First-principles data

Formula & Symmetry & Case & Theory & Remark & Result \\
\hline
Ge3PtSiTa2W & Pm & - & PET-OMat-S (machine-learned potential) & doubtful: the cell and its end members may not have kept one structure & E_mix (ref. Ta2WPtSi4 and Ta2WPtGe4, both Pm) 0.975 meV/atom \\
AgPt2Zn(1 1 0) surface & P4/mmm & 8.1 Å thick film & PET-MAD-S 1.6 (machine-learned potential) & - & specific surface energy 1.57 J/m2 \\
GeSSe & - & neutral Se antisite on the S site in a sheet, 48-atom supercell, referenced to the pure elements & DFT (r2SCAN) & doubtful: it includes the strain energy of another functional's geometry & formation energy E_f 0.09 eV \\
Cu3Al & Pmmn & - & DFT (PBE) & - & cell volume per atom 12.5 Å³/atom \\